| Compound | Space group | Theory | Result |
|---|---|---|---|
| Fe5Pt6Zn | C2/m | r2SCAN | mean atoms-in-molecules (AIM) basin volume for Fe 10.0 Å^3; mean atoms-in-molecules (AIM) basin volume for Pt 17.9 Å^3; mean atoms-in-molecules (AIM) basin volume for Zn 10.1 Å^3 |
| Ca₂MgAsN | P4/mmm | r2SCAN | Vzz(Ca) -8.25 ×10²¹ V/m²; asymmetry parameter η of the Ca EFG tensor 0.13; unsigned quadrupole coupling constant (QCC) of Ca 8.14 MHz; highest-frequency Ca NQR line 1.74 MHz; Vzz(Mg) -5.89 ×10²¹ V/m²; asymmetry parameter η of the Mg EFG tensor 0.00 |